Computed values

| Compound | Space group | Case | Theory | Remark | Result |
|---|---|---|---|---|---|
| orthorhombic Pt₃NiSi₄ | Pmc2₁, no. 26 | - | PBE | - | formation energy -0.63 eV per atom |
| indium(III) nitride | - | (110)-oriented film, approx. thickness 8 Å, Ga instead of the outermost In | PBEsol | - | mean distance to the nearest neighbour 2.154 Å; height between the outermost atoms 6.258 Å; distance from a replaced site to the nearest atom of the rest of the film 2.069 Å |
| rhombohedral MgSnAs₂ | R3m, no. 160 | - | PET-OMat-S (machine-learned potential) | without LO-TO splitting | highest zone-center phonon frequency 304 cm⁻¹ |
| rhombohedral Al₂CTe | R3m, no. 160 | - | PBEsol0 | - | calculated widest gap near the Fermi level 1.112 eV; calculated gap between filled and empty levels 1.112 eV |
| orthorhombic ZrTiN | Pmn2₁, no. 31 | neutral Ti vacancy, supercell size: 24 atoms, reference: pure elements | PET-OMat-S (machine-learned potential) | - | formation energy 3.47 eV |
| β-zirconium nitride bromide | - | 2D sheet, thickness 1 layer | LDA | - | hole mass (harmonic mean over directions) 1.550 m_e |
| β-MgCl2 | P-3m1 | sheet, 2 layers | r2SCAN | - | electron affinity 1.92 eV |
| rhombohedral HgZnTe₂ | R3m, no. 160 | neutral Zn vacancy, +2.4% equibiaxial strain in (0001) ∥ cubic {111}, supercell size: 28 atoms | PBEsol | - | mean outward shift of the defect site's first shell of neighbours -0.061 Å; largest shift of a host atom 0.401 Å |
| trigonal In₂Ga₄As₅Sb | P3m1, no. 156 | - | r2SCAN+D3(BJ) | - | calculated gap between filled and empty levels 0.024 eV |
| orthorhombic TiIrO₄ | Cmmm, no. 65 | - | PBE | - | formation energy -1.85 eV per atom |
| Cu4NH | P-42m | neutral H vacancy, under +1.2% of biaxial strain in the (001) plane, 24-atom cell | LDA | doubtful | net spin moment of the cell 0.001 μB; largest spin moment on one atom 0.000 μB |
| HfSeTe | - | I replacing Te in a sheet, 25% I doping | SCAN | doubtful | work function 4.44 eV |
| In2AlGaP4 | Cm | - | RPBE | doubtful: it includes the strain energy of another functional's geometry | formation energy -0.34 eV per atom |
| SnGe3Se2Te2 | P1 | neutral Te vacancy (next to 5 Ge and 1 Sn), 32-atom cell | PBEsol | - | mean outward shift of the defect site's first shell of neighbours -0.239 Å; largest shift of a host atom 1.028 Å |
| orthorhombic MgZnSiO₄ | I2₁2₁2₁, no. 24 | - | PBEsol | - | lattice constant a 6.516 Å; lattice constant b 6.827 Å; lattice constant c 7.134 Å |
| trigonal HfNb₂ | P3̄m1, no. 164 | - | PET-OMAD-S (machine-learned potential) | - | bulk modulus 123 GPa |